Calculated properties

Crystal	System	Method	Remark	NQCC C_Q for Ga-71 [MHz]
low-density amorphous InGaZnO₄ (4.75 g/cm³)	Ga atom (bonded to 4 O; 2.26 Å from the defect) at interstitial H (charge -1; as a hydroxyl; nearest metals Ga at 2.3 Å, Zn at 2.4 Å, In at 2.6 Å, Zn at 2.9 Å and In at 3.0 Å)	LAK on r2SCAN geometries	such values missed their lab check; a learned potential made the glass; metals trap two of the electrons, and in HSE06 such forms are almost never as stable as charge +1	-18.3
amorphous-phase Ga₂O₃	Ga atom (bonded to 4 O; 2.75 Å from the defect) at an O vacancy holding two H (charge +2; as one H on metal and a hydroxyl; the missing O was bonded to 3 Ga; nearest metals Ga at 1.8 Å, Ga at 1.8 Å, Ga at 2.6 Å, Ga at 3.1 Å and Ga at 3.5 Å)	HSE06 on r2SCAN geometries	such values missed their lab check; a learned potential made the glass	-34.1